Computed values

[HSEsol] GaKGeSeS3 (P1): atomic volume = 27.0 Å3/atom